Simulation summary

[DFT-r2SCAN] monoclinic ErScO2Se (space group P21/m): ⟨V_Bader⟩(Er) = 13.6 Å^3, ⟨V_Bader⟩(Sc) = 9.7 Å^3, ⟨V_Bader⟩(O) = 12.9 Å^3, ⟨V_Bader⟩(Se) = 34.8 Å^3
[DFT-r2SCAN] monoclinic Y2Zr3Rh4 (space group P21/c): ⟨V_Bader⟩(Y) = 15.9 Å^3, ⟨V_Bader⟩(Zr) = 14.9 Å^3, ⟨V_Bader⟩(Rh) = 26.5 Å^3
[DFT-r2SCAN] tetragonal YScRh2 (space group P4/mmm): ⟨V_Bader⟩(Y) = 13.7 Å^3, ⟨V_Bader⟩(Sc) = 10.8 Å^3, ⟨V_Bader⟩(Rh) = 24.2 Å^3
[DFT-r2SCAN] orthorhombic Sc6AlSi2 (space group Immm): ⟨V_Bader⟩(Sc) = 15.5 Å^3, ⟨V_Bader⟩(Al) = 37.1 Å^3, ⟨V_Bader⟩(Si) = 28.4 Å^3
[r²SCAN+rVV10] monoclinic LiNpCl6 (space group C2/m): ⟨V_Bader⟩(Li) = 3.7 Å^3, ⟨V_Bader⟩(Np) = 16.9 Å^3, ⟨V_Bader⟩(Cl) = 30.8 Å^3
[DFT-r2SCAN] tetragonal LaNbPO (space group P4/nmm): ⟨V_Bader⟩(La) = 19.6 Å^3, ⟨V_Bader⟩(Nb) = 16.8 Å^3, ⟨V_Bader⟩(P) = 26.2 Å^3, ⟨V_Bader⟩(O) = 13.2 Å^3
[DFT-r2SCAN] orthorhombic ScRuAl (space group Pnma): ⟨V_Bader⟩(Sc) = 11.0 Å^3, ⟨V_Bader⟩(Ru) = 30.7 Å^3, ⟨V_Bader⟩(Al) = 8.8 Å^3
[r²SCAN+rVV10] tetragonal ordered HgSn0.5Ge0.5As2 (space group I-4): ⟨V_Bader⟩(Hg) = 27.8 Å^3, ⟨V_Bader⟩(Sn) = 25.2 Å^3, ⟨V_Bader⟩(Ge) = 19.8 Å^3, ⟨V_Bader⟩(As) = 27.9 Å^3